r2SCAN+rVV10 run on P6_3mc CdBr2 (0001) [4H polytype] on top of P4/mmm K2PtCl4 (100) finished: work of separation = 0.157 J/m^2, shortest film–substrate distance = 3.40 Å, dipole potential step across the interface = 0.362 eV
r2SCAN+rVV10 with HSE06 band edges run on P6_3/mmc Mg (0001) deposited on R-3c GaF3 (0001), lattice match 2 (remark: this method failed a lab check: a barrier's change between two metals on one substrate) finished: E_c − E_F at the interface = 0.327 eV, E_F − E_v at the interface = 7.44 eV
r2SCAN+rVV10 run on Pm-3m LaZn(110) on P21 HfZrO4(10-2) [ferroelectric hafnia (210)] finished: shortest film–substrate distance = 2.42 Å, dipole potential step across the interface = 0.0570 eV
r2SCAN+rVV10 with HSE06 band edges run on P63mc BeO(10-10) on C2/c BiVO4(11-1) finished: VBM of BeO relative to BiVO4 = -0.952 eV, CBM of BeO relative to BiVO4 = 5.50 eV
r2SCAN+rVV10 run on I-42d CdGeAs2 (100) on top of P4_2/mbc PdSe (001) finished: work of separation = 1.08 J/m^2, shortest film–substrate distance = 2.35 Å, dipole potential step across the interface = -0.456 eV
r2SCAN+rVV10 run on Pbcn W2C (010) on top of I4/mmm KAgO (110) (remark: this method failed a lab check: work of separation) finished: work of separation = 2.64 J/m^2
r2SCAN+rVV10 run on P4_2/mnm CoGa3 (100) on top of Cmcm CaAg (001) finished: work of separation = 1.97 J/m^2, shortest film–substrate distance = 2.60 Å, ΔΦ (CoGa3 relative to CaAg) = 1.23 eV
DFT (r2SCAN) run on Ag/Ir metal–metal heterointerface finished: interface energy = 1.07 J/m^2, work of separation W_sep = 2.36 J/m^2